Relaxed structures from a DFT study of N on Si's site at the Si core of the Frank partial of vacancy type in SiC (P63mc)

They can include metastable forms and reference structures, such as a clean host or a free molecule. Learned potentials proposed many of the starting structures, and made any amorphous part.

The defect in the dipole's cell (C360NSi359, charge +1), relaxed in r2SCAN:
720
Lattice="15.9459 -19.0004 0.0069 16.0182 19.0004 0.1043 0 0 12.3107" pbc="T T T"
Si 21.265 -10.881 0.046
C 15.935 -9.077 0.033
C 21.254 -8.988 0.056
Si 19.474 -8.431 0.052
Si 24.794 -8.025 0.068
C 14.198 -6.492 0.053
C 19.487 -6.539 0.078
C 24.791 -6.143 0.071
Si 15.983 -5.931 0.072
Si 21.241 -5.859 0.08
C 16.037 -4.059 0.11
C 21.27 -3.983 0.106
C 10.712 -3.71 0.069
Si 17.8 -3.437 0.118
Si 12.551 -3.337 0.107
C 23.372 -1.398 0.149
C 8.991 2.866 0.12
Si 21.249 3.985 0.146
C 10.689 5.61 0.117
Si 7.118 5.75 0.067
C 21.277 5.843 0.107
C 16.01 5.934 0.124
Si 12.456 6.381 0.12
Si 17.769 6.574 0.115
C 7.127 7.66 0.065
C 12.465 8.263 0.096
C 17.767 8.466 0.09
Si 10.657 8.692 0.087
Si 15.99 9.083 0.09
C 10.658 10.581 0.067
C 17.888 -1.563 0.16
C 12.696 -1.511 0.191
Si 10.984 -0.87 0.238
Si 16.14 -0.935 0.166
Si 21.444 -0.906 0.217
C 16.132 0.93 0.197
Si 14.393 1.552 0.211
Si 19.545 1.551 0.225
C 14.296 3.412 0.165
C 19.496 3.419 0.159
Si 10.735 3.749 0.155
Si 16.032 4.06 0.155
C 11.047 0.919 0.296
C 21.298 0.915 0.303
Si 9.226 1.025 0.399
Si 6.358 0.231 1.222
C 25.099 0.186 1.235
N 24.455 -1.161 1.253
C 4.494 -0.357 1.342
C 8.001 -3.318 1.405
C 2.628 -2.901 1.44
Si 4.459 -2.306 1.415
Si 0.795 0.324 1.419
C 16.782 -16.754 1.465
C 18.617 -14.2 1.518
C 13.216 -14.064 1.496
Si 15.023 -13.501 1.51
Si 20.407 -13.516 1.547
C 15.034 -11.581 1.541
C 9.727 -11.117 1.515
Si 13.279 -10.833 1.535
C 7.945 -8.394 1.499
Si 11.513 -8.153 1.538
C 6.166 -5.676 1.474
Si 7.972 -5.225 1.46
C 30.894 -0.306 1.53
Si 27.181 0.469 1.464
C 6.351 2.287 1.478
Si 2.666 2.878 1.466
Si 14.973 16.756 1.548
C 20.401 -11.585 1.574
Si 18.607 -10.996 1.562
C 18.599 -9.095 1.583
C 13.263 -8.94 1.555
C 23.924 -8.735 1.602
Si 16.829 -8.459 1.579
Si 22.12 -8.294 1.599
C 16.847 -6.568 1.607
C 22.123 -6.416 1.618
C 11.521 -6.27 1.557
Si 18.611 -5.936 1.62
Si 13.34 -5.835 1.593
Si 23.864 -5.674 1.608
C 18.653 -4.061 1.649
C 13.401 -3.985 1.641
C 23.843 -3.826 1.615
Si 9.819 -3.012 1.611
C 29.102 -2.921 1.559
Si 25.386 -2.817 1.557
C 27.321 2.459 1.553
Si 29.173 2.997 1.569
Si 8.04 3.31 1.632
Si 23.877 3.76 1.574
C 8.03 5.223 1.618
C 23.931 5.612 1.585
Si 25.748 5.982 1.596
Si 9.776 6.103 1.647
Si 20.414 6.507 1.642
C 9.795 7.99 1.628
Si 7.981 8.381 1.606
C 15.119 8.43 1.633
C 20.417 8.388 1.619
Si 23.994 8.716 1.606
Si 13.325 8.951 1.63
Si 18.654 9.079 1.624
C 13.313 10.856 1.606
C 18.641 10.977 1.604
Si 11.505 11.319 1.602
Si 22.203 11.413 1.6
Si 16.858 11.636 1.601
C 11.486 13.248 1.588
C 16.841 13.558 1.579
Si 13.217 14.102 1.577
Si 18.64 14.174 1.573
Si 15.185 -3.419 1.654
Si 20.401 -3.403 1.654
C 15.284 -1.554 1.702
C 20.51 -1.54 1.7
Si 13.554 -0.915 1.727
Si 18.739 -0.934 1.7
Si 16.96 1.565 1.734
C 11.681 3.324 1.706
C 22.092 3.337 1.695
C 16.897 3.44 1.698
Si 13.41 3.994 1.698
Si 18.639 4.059 1.692
C 13.371 5.847 1.663
C 18.64 5.933 1.657
Si 15.123 6.542 1.658
C 9.954 -1.18 1.806
C 13.572 0.928 1.759
C 18.703 0.93 1.754
Si 11.831 1.509 1.81
Si 22.128 1.5 1.885
C 8.767 -0.068 2.047
C 7.284 -0.558 2.611
Si 24.442 1.143 2.833
Si 7.183 -2.51 2.899
C 1.72 -0.324 2.949
Si 3.57 0.306 2.914
C 14.036 -16.699 2.998
Si 15.874 -16.099 3.008
C 15.909 -14.177 3.044
Si 12.37 -13.319 3.041
Si 8.847 -7.854 3.038
C 8.834 -5.953 3.017
Si 5.314 -4.948 3.005
C 5.347 -3.004 2.965
C 28.06 -0.277 3.03
C 3.587 2.238 2.997
Si 5.406 2.909 3.026
Si 17.711 -13.557 3.06
C 17.715 -11.638 3.092
C 12.375 -11.402 3.068
Si 15.939 -10.975 3.085
Si 21.264 -10.881 3.121
Si 10.633 -10.58 3.057
C 15.934 -9.078 3.108
C 21.253 -8.989 3.13
C 10.598 -8.687 3.069
Si 14.177 -8.371 3.1
Si 19.472 -8.434 3.129
Si 24.795 -8.026 3.139
C 14.197 -6.492 3.129
C 24.791 -6.146 3.137
Si 15.982 -5.932 3.149
Si 10.662 -5.574 3.095
Si 26.49 -5.216 3.11
C 10.712 -3.71 3.146
C 26.423 -3.206 3.078
Si 28.152 -2.306 3.087
Si 29.97 0.357 3.064
C 24.681 2.996 3.073
Si 26.525 3.281 3.109
C 5.383 4.874 3.079
C 26.587 5.21 3.13
Si 7.118 5.75 3.144
Si 23.075 6.316 3.133
C 7.127 7.66 3.142
C 23.077 8.192 3.142
C 10.658 10.58 3.139
C 21.305 10.844 3.141
C 15.972 10.987 3.144
Si 14.173 11.562 3.139
Si 19.539 11.587 3.139
C 14.145 13.504 3.117
C 19.529 13.507 3.116
Si 15.93 14.191 3.113
C 15.902 16.12 3.089
Si 17.73 16.751 3.079
C 19.481 -6.545 3.155
Si 21.232 -5.864 3.161
C 16.034 -4.06 3.187
C 21.25 -3.999 3.185
Si 17.796 -3.438 3.195
Si 12.551 -3.337 3.184
Si 22.976 -3.301 3.164
C 17.881 -1.563 3.233
C 23.091 -1.438 3.238
Si 16.136 -0.934 3.243
C 8.991 2.866 3.198
C 14.295 3.413 3.242
C 19.489 3.426 3.237
Si 10.735 3.749 3.233
Si 21.246 3.986 3.229
Si 16.031 4.061 3.232
C 10.689 5.61 3.194
C 21.276 5.844 3.181
C 16.009 5.935 3.201
Si 12.456 6.382 3.197
Si 17.768 6.575 3.193
C 12.465 8.263 3.174
C 17.766 8.466 3.167
Si 10.657 8.691 3.163
Si 21.322 8.953 3.153
Si 15.989 9.083 3.167
C 12.696 -1.511 3.268
Si 10.984 -0.87 3.316
Si 21.332 -0.902 3.254
C 16.13 0.931 3.274
Si 14.391 1.553 3.288
Si 19.525 1.562 3.307
C 11.047 0.919 3.374
C 21.264 0.92 3.393
Si 9.226 1.025 3.477
Si 6.358 0.231 4.299
C 4.494 -0.357 4.419
C 25.28 0.427 4.419
C 16.782 -16.754 4.542
Si 7.972 -5.225 4.538
C 8.001 -3.318 4.483
C 2.628 -2.901 4.517
Si 4.459 -2.306 4.492
Si 0.793 0.324 4.497
Si 2.666 2.878 4.543
C 18.617 -14.2 4.595
C 13.229 -14.047 4.574
Si 15.029 -13.492 4.587
Si 20.407 -13.517 4.624
C 15.039 -11.575 4.619
C 9.729 -11.113 4.593
Si 18.607 -10.997 4.639
Si 13.282 -10.831 4.611
C 13.264 -8.938 4.631
C 7.945 -8.393 4.576
Si 11.513 -8.153 4.614
C 11.52 -6.27 4.634
C 6.166 -5.676 4.551
C 29.098 -2.926 4.63
C 30.893 -0.306 4.607
Si 27.2 0.523 4.556
C 6.351 2.287 4.556
C 27.366 2.504 4.635
Si 29.188 3.021 4.649
Si 23.874 3.773 4.643
C 11.479 13.258 4.642
Si 13.214 14.101 4.649
Si 18.64 14.174 4.65
Si 14.97 16.756 4.623
C 20.401 -11.585 4.651
C 18.598 -9.096 4.66
C 23.925 -8.737 4.677
Si 16.828 -8.46 4.656
Si 22.117 -8.303 4.677
C 16.844 -6.57 4.685
C 22.116 -6.433 4.694
Si 18.607 -5.939 4.697
Si 13.34 -5.835 4.67
Si 23.86 -5.707 4.685
C 18.645 -4.064 4.728
C 13.401 -3.985 4.719
C 23.843 -3.888 4.688
Si 15.184 -3.419 4.732
Si 20.391 -3.407 4.733
Si 9.82 -3.012 4.688
Si 25.485 -2.964 4.684
Si 24.229 -1.107 4.654
Si 8.04 3.31 4.71
C 8.03 5.222 4.696
C 23.933 5.623 4.654
C 13.371 5.846 4.741
C 18.64 5.934 4.736
Si 25.751 5.988 4.674
Si 9.777 6.102 4.724
Si 15.123 6.542 4.736
Si 20.414 6.508 4.719
C 9.797 7.989 4.705
Si 7.982 8.38 4.683
C 15.119 8.43 4.711
C 20.418 8.389 4.696
Si 23.994 8.717 4.682
Si 13.325 8.952 4.708
Si 18.654 9.079 4.701
C 13.311 10.858 4.682
C 18.641 10.977 4.681
Si 11.503 11.321 4.668
Si 22.203 11.414 4.677
Si 16.858 11.636 4.679
C 16.84 13.558 4.656
C 15.283 -1.554 4.781
C 20.478 -1.544 4.787
Si 13.554 -0.915 4.805
Si 18.721 -0.934 4.784
C 13.572 0.928 4.837
C 18.694 0.929 4.835
Si 16.955 1.566 4.814
C 11.681 3.324 4.784
C 16.895 3.441 4.776
C 22.089 3.352 4.771
Si 13.41 3.994 4.776
Si 18.638 4.061 4.772
C 9.955 -1.18 4.884
Si 11.831 1.509 4.887
Si 22.164 1.511 4.965
C 8.768 -0.068 5.125
C 7.285 -0.558 5.688
Si 24.488 1.27 5.892
C 5.347 -3.003 6.042
Si 7.183 -2.51 5.977
C 1.719 -0.324 6.026
Si 3.569 0.306 5.991
C 14.042 -16.694 6.077
Si 15.876 -16.098 6.087
C 15.913 -14.174 6.121
Si 17.713 -13.556 6.138
Si 12.382 -13.302 6.118
C 12.382 -11.39 6.147
Si 10.636 -10.575 6.135
C 10.599 -8.684 6.146
Si 8.847 -7.853 6.115
C 8.834 -5.953 6.095
Si 5.314 -4.948 6.082
C 28.067 -0.273 6.11
Si 29.968 0.356 6.145
C 3.587 2.238 6.074
Si 5.406 2.91 6.103
C 17.716 -11.637 6.171
Si 15.941 -10.972 6.164
Si 21.264 -10.884 6.2
C 15.935 -9.076 6.187
C 21.252 -8.994 6.209
Si 14.177 -8.37 6.178
Si 19.472 -8.435 6.207
Si 24.797 -8.036 6.219
C 14.196 -6.492 6.207
C 19.48 -6.546 6.232
C 24.799 -6.163 6.219
Si 15.981 -5.932 6.227
Si 21.233 -5.867 6.237
Si 10.662 -5.574 6.173
Si 26.519 -5.259 6.209
C 10.713 -3.71 6.224
Si 22.986 -3.318 6.227
C 26.495 -3.33 6.203
Si 28.162 -2.329 6.172
C 23.146 -1.424 6.218
C 24.7 3.083 6.163
Si 26.547 3.319 6.184
C 5.383 4.874 6.156
C 26.601 5.238 6.208
Si 7.118 5.749 6.221
Si 23.075 6.321 6.21
C 7.128 7.659 6.22
C 23.078 8.195 6.219
C 17.767 8.466 6.245
Si 10.66 8.69 6.239
Si 21.322 8.954 6.231
Si 15.99 9.083 6.245
C 10.663 10.577 6.214
C 21.304 10.844 6.219
C 15.972 10.986 6.222
Si 14.172 11.559 6.217
Si 19.538 11.587 6.216
C 14.142 13.501 6.192
C 19.528 13.507 6.194
Si 15.928 14.19 6.19
C 15.9 16.119 6.166
Si 17.729 16.751 6.156
C 16.032 -4.061 6.266
C 21.251 -3.999 6.26
Si 17.793 -3.439 6.274
Si 12.552 -3.337 6.263
C 17.874 -1.565 6.319
C 12.699 -1.511 6.348
Si 16.133 -0.934 6.325
Si 21.354 -0.914 6.326
C 8.991 2.866 6.276
C 14.294 3.413 6.32
C 19.492 3.423 6.313
Si 10.735 3.749 6.311
Si 21.246 3.991 6.304
Si 16.03 4.061 6.311
C 10.689 5.609 6.272
C 21.276 5.848 6.259
C 16.01 5.934 6.279
Si 12.457 6.38 6.275
Si 17.769 6.575 6.271
C 12.467 8.26 6.251
Si 10.986 -0.87 6.394
C 16.127 0.931 6.353
Si 14.39 1.553 6.366
Si 19.538 1.554 6.382
C 11.048 0.919 6.452
C 21.277 0.915 6.463
Si 9.227 1.025 6.555
Si 6.358 0.231 7.377
C 4.494 -0.357 7.497
C 25.265 0.455 7.478
C 16.784 -16.753 7.62
C 6.166 -5.676 7.629
Si 7.971 -5.225 7.616
C 8.001 -3.318 7.561
C 2.627 -2.901 7.595
Si 4.458 -2.306 7.57
Si 0.794 0.325 7.575
Si 27.194 0.531 7.623
C 6.35 2.288 7.634
Si 2.667 2.879 7.622
C 18.618 -14.199 7.673
C 13.233 -14.041 7.651
Si 15.033 -13.489 7.665
Si 20.407 -13.517 7.703
C 15.041 -11.572 7.697
C 20.402 -11.586 7.73
C 9.731 -11.105 7.671
Si 18.607 -10.997 7.717
Si 13.285 -10.826 7.69
C 18.598 -9.096 7.739
C 13.265 -8.934 7.71
Si 16.829 -8.459 7.734
C 7.944 -8.392 7.654
Si 11.513 -8.151 7.693
C 11.521 -6.269 7.712
Si 13.34 -5.835 7.749
Si 25.5 -2.976 7.746
C 29.112 -2.93 7.714
Si 24.234 -1.103 7.706
C 30.897 -0.306 7.685
C 27.368 2.516 7.711
Si 29.191 3.025 7.725
Si 23.877 3.798 7.726
C 23.934 5.641 7.738
C 11.497 13.218 7.738
C 16.838 13.558 7.734
Si 13.219 14.092 7.731
Si 18.639 14.174 7.728
Si 14.976 16.756 7.703
C 23.925 -8.742 7.757
Si 22.118 -8.305 7.754
C 16.844 -6.569 7.763
C 22.118 -6.435 7.771
Si 18.608 -5.938 7.774
Si 23.864 -5.71 7.76
C 18.647 -4.064 7.806
C 13.402 -3.985 7.798
C 23.846 -3.888 7.761
Si 15.186 -3.419 7.812
Si 20.394 -3.405 7.807
Si 9.82 -3.012 7.766
Si 8.04 3.31 7.788
C 22.093 3.358 7.844
Si 18.639 4.059 7.847
C 8.03 5.222 7.774
C 13.372 5.845 7.819
C 18.641 5.933 7.813
Si 25.755 5.999 7.752
Si 9.778 6.102 7.802
Si 15.125 6.54 7.814
Si 20.415 6.51 7.797
C 9.798 7.989 7.783
Si 7.983 8.378 7.761
C 15.123 8.427 7.789
C 20.418 8.39 7.775
Si 23.995 8.718 7.761
Si 13.329 8.946 7.786
Si 18.655 9.079 7.779
C 13.319 10.847 7.761
C 18.641 10.977 7.759
Si 11.512 11.303 7.754
Si 22.202 11.414 7.755
Si 16.857 11.636 7.756
C 15.288 -1.554 7.865
C 20.493 -1.545 7.858
Si 13.557 -0.915 7.886
Si 18.734 -0.936 7.861
C 13.573 0.927 7.916
C 18.697 0.928 7.91
Si 16.958 1.564 7.89
C 11.681 3.324 7.862
C 16.896 3.441 7.853
Si 13.411 3.993 7.854
C 9.954 -1.18 7.962
Si 11.832 1.508 7.966
Si 22.167 1.515 8.034
C 8.768 -0.068 8.203
C 7.285 -0.558 8.766
Si 24.486 1.277 8.956
C 5.347 -3.004 9.12
Si 7.182 -2.51 9.054
C 1.719 -0.324 9.105
Si 3.569 0.306 9.069
C 14.043 -16.693 9.154
Si 15.877 -16.097 9.164
C 15.913 -14.173 9.2
Si 17.714 -13.556 9.216
Si 12.383 -13.3 9.195
C 17.717 -11.636 9.249
C 12.383 -11.389 9.224
Si 15.942 -10.971 9.242
Si 10.637 -10.574 9.214
C 10.599 -8.683 9.225
Si 8.846 -7.853 9.194
C 8.833 -5.953 9.173
Si 5.314 -4.948 9.16
Si 28.165 -2.332 9.246
C 28.067 -0.271 9.183
Si 29.968 0.357 9.219
C 3.587 2.238 9.153
Si 5.406 2.91 9.181
C 24.7 3.088 9.241
C 5.383 4.874 9.235
C 15.901 16.119 9.247
Si 17.729 16.751 9.236
Si 21.264 -10.883 9.278
C 15.936 -9.075 9.266
C 21.253 -8.993 9.288
Si 14.178 -8.369 9.258
Si 19.472 -8.434 9.284
Si 24.798 -8.036 9.298
C 14.198 -6.491 9.286
C 19.482 -6.545 9.31
C 24.801 -6.163 9.298
Si 15.984 -5.931 9.306
Si 21.234 -5.866 9.312
Si 10.662 -5.574 9.251
Si 26.524 -5.268 9.284
C 16.037 -4.059 9.345
C 21.255 -3.998 9.335
C 10.712 -3.71 9.302
Si 12.552 -3.337 9.341
Si 22.989 -3.315 9.295
C 26.504 -3.343 9.271
C 23.158 -1.416 9.29
Si 26.547 3.323 9.258
C 26.602 5.241 9.285
C 10.689 5.61 9.35
Si 7.118 5.75 9.3
C 21.276 5.849 9.338
Si 23.076 6.322 9.293
Si 17.77 6.574 9.349
C 7.128 7.66 9.299
C 23.078 8.196 9.3
C 12.468 8.26 9.329
C 17.768 8.465 9.323
Si 10.66 8.689 9.32
Si 21.322 8.954 9.31
Si 15.991 9.082 9.323
C 10.664 10.575 9.299
C 21.304 10.844 9.297
C 15.973 10.985 9.3
Si 14.173 11.557 9.296
Si 19.538 11.587 9.294
C 14.143 13.5 9.276
C 19.528 13.507 9.271
Si 15.928 14.19 9.27
Si 17.801 -3.437 9.353
C 17.898 -1.563 9.406
C 12.697 -1.512 9.425
Si 16.147 -0.935 9.407
Si 21.368 -0.91 9.397
C 16.133 0.93 9.432
Si 14.394 1.551 9.445
C 8.991 2.866 9.353
C 14.296 3.412 9.398
C 19.492 3.422 9.39
Si 10.735 3.749 9.389
Si 21.247 3.992 9.377
Si 16.033 4.059 9.389
C 16.011 5.933 9.358
Si 12.457 6.38 9.353
Si 10.984 -0.87 9.472
C 11.047 0.919 9.53
C 21.273 0.916 9.531
Si 19.538 1.554 9.454
Si 9.226 1.025 9.632
Si 6.358 0.231 10.455
C 25.286 0.459 10.526
C 8.001 -3.318 10.638
Si 4.459 -2.306 10.648
C 4.494 -0.357 10.575
C 16.782 -16.753 10.699
C 13.232 -14.043 10.729
Si 15.031 -13.49 10.743
C 9.73 -11.11 10.749
C 7.945 -8.393 10.733
C 6.166 -5.676 10.707
Si 7.971 -5.225 10.694
C 2.628 -2.901 10.673
Si 24.294 -1.102 10.743
Si 0.793 0.324 10.653
Si 27.199 0.537 10.689
C 6.35 2.287 10.712
Si 2.666 2.879 10.7
C 18.617 -14.2 10.752
Si 20.407 -13.516 10.781
C 15.04 -11.573 10.775
C 20.401 -11.585 10.809
Si 18.607 -10.996 10.796
Si 13.283 -10.829 10.769
C 18.599 -9.094 10.817
C 13.265 -8.936 10.789
C 23.925 -8.736 10.837
Si 16.83 -8.458 10.813
Si 22.117 -8.301 10.832
Si 11.513 -8.152 10.772
C 16.848 -6.567 10.841
C 22.118 -6.43 10.848
C 11.521 -6.269 10.79
Si 13.34 -5.835 10.827
Si 23.862 -5.705 10.833
C 23.846 -3.88 10.83
Si 9.819 -3.012 10.844
Si 25.507 -2.979 10.796
C 29.103 -2.929 10.797
C 30.892 -0.307 10.763
C 27.369 2.515 10.786
Si 29.19 3.025 10.8
Si 23.876 3.779 10.808
C 23.935 5.626 10.822
Si 25.753 5.991 10.83
Si 7.982 8.38 10.84
Si 23.995 8.717 10.84
C 13.314 10.854 10.84
C 18.641 10.977 10.837
Si 11.506 11.314 10.84
Si 22.203 11.414 10.833
Si 16.858 11.636 10.835
C 11.484 13.244 10.835
C 16.84 13.558 10.812
Si 13.217 14.096 10.813
Si 18.64 14.174 10.806
Si 14.973 16.756 10.783
Si 18.614 -5.935 10.852
C 18.659 -4.058 10.885
C 13.402 -3.985 10.875
Si 15.186 -3.419 10.888
Si 20.412 -3.402 10.886
C 15.285 -1.554 10.938
Si 8.04 3.31 10.866
C 11.681 3.324 10.94
C 16.899 3.438 10.932
C 22.089 3.355 10.92
Si 13.411 3.993 10.932
Si 18.642 4.057 10.925
C 8.03 5.222 10.852
C 13.371 5.846 10.897
C 18.642 5.932 10.892
Si 9.777 6.102 10.88
Si 15.124 6.541 10.892
Si 20.415 6.507 10.876
C 9.797 7.99 10.862
C 15.12 8.429 10.867
C 20.418 8.388 10.853
Si 13.326 8.95 10.863
Si 18.655 9.079 10.857
C 20.563 -1.541 10.963
C 9.953 -1.18 11.039
Si 13.555 -0.915 10.962
Si 18.767 -0.937 10.952
C 13.573 0.927 10.993
C 18.709 0.926 10.99
Si 11.831 1.508 11.043
Si 16.965 1.562 10.97
Si 22.16 1.514 11.091
C 8.767 -0.068 11.28
C 7.284 -0.558 11.843
Si 24.435 1.216 11.99
Si 7.183 -2.51 12.132
Si 3.57 0.306 12.147
C 14.036 -16.699 12.232
Si 15.874 -16.099 12.243
Si 5.314 -4.948 12.238
C 5.347 -3.004 12.198
C 1.72 -0.324 12.182
C 3.587 2.238 12.23
C 15.91 -14.176 12.278
Si 17.712 -13.557 12.294
Si 12.374 -13.314 12.272
C 17.715 -11.638 12.327
C 12.377 -11.399 12.301
Si 15.939 -10.974 12.32
Si 10.634 -10.579 12.292
C 10.599 -8.687 12.303
Si 14.177 -8.371 12.335
Si 8.847 -7.854 12.272
C 8.834 -5.953 12.25
Si 10.662 -5.574 12.328
Si 28.155 -2.318 12.327
C 28.057 -0.278 12.256
Si 29.97 0.357 12.299
Si 5.406 2.909 12.259
C 24.688 3.024 12.331
Si 26.53 3.293 12.333
C 5.383 4.874 12.312
C 19.529 13.507 12.349
Si 15.93 14.19 12.348
C 15.902 16.119 12.324
Si 17.73 16.751 12.313
Si 26.501 -5.231 12.381
Si 23.012 -3.309 12.374
C 26.443 -3.254 12.382
C 26.592 5.218 12.364
Si 23.076 6.316 12.371
C 23.078 8.192 12.377
Si 21.322 8.953 12.388
C 21.305 10.843 12.374
C 15.972 10.986 12.378
Si 14.173 11.561 12.374
Si 19.539 11.586 12.372
C 14.145 13.503 12.354
